DFT results

A surface Al atom (bonded to 6 Ni and 4 Al, and to Br of the adsorbate; 0.1 Å above the adsorbate-free surface's top heavy atom; one of 2 alike) beside reacted SiBr4 (split into Br3Si (on Al and Ni) and Br (on Al and Ni)) on clean NiAl(110) surface (at a coverage of 1.08/nm²) was studied in r²SCAN+rVV10 (remark: other products may be lower), where its shortest Al-Ni bond distance equals 2.45 Å, its maximum Al–Ni bond length equals 2.58 Å, its minimum Al–Al bond length equals 2.88 Å, its longest Al–Al bond length equals 2.97 Å and its distance from surface Al to the bonded Br atom of the adsorbate equals 2.80 Å.